When a ferroelectric Pca2_1 Hf₀.₅Zr₀.₅O₂(111) film sandwiched between Ru(0001) electrodes under short-circuit conditions (6 cation planes thick, ordered alloy, hcp Ru strained to fit the film, abrupt single-domain model, polarization counted from cubic fluorite, polarized from bottom to top, with one O vacancy just above cation plane 1 from the bottom (by its place in the cubic fluorite), on a site that is threefold in the bulk, one per 45 Å², neutral cell) is calculated with r2SCAN+rVV10 (remark: not checked against measurements), the vacancy formation energy E_f (O₂ reference at 0 K, no correction) is 5.55 eV, the net electrons gained by the bottom electrode's host atoms from the defect (QTAIM) is 0.77 and the defect-to-top-electrode electron transfer (Bader, electrode atoms only) is 0.02.
We ran r2SCAN+rVV10 on a shorted capacitor of polar (Pca21) Hf0.5Zr0.5O2 (001) between Ti-ended TiN(111) electrodes (8 cation planes thick, ordered alloy, rock-salt TiN strained to fit the film, abrupt single-domain model, polarization counted from cubic fluorite, polarized from bottom to top, with one O vacancy between cation planes 6 and 7 from the bottom, on a site that is threefold in the bulk, one per 79 Å², neutral cell) (remark: not checked against measurements; the film became distorted at an interface) and found that its vacancy formation energy E_f (O₂ reference at 0 K, no correction) is 6.45 eV, its net electrons gained by the bottom electrode's host atoms from the defect (QTAIM) is -0.02 and its defect-to-top-electrode electron transfer (Bader, electrode atoms only) is 0.00.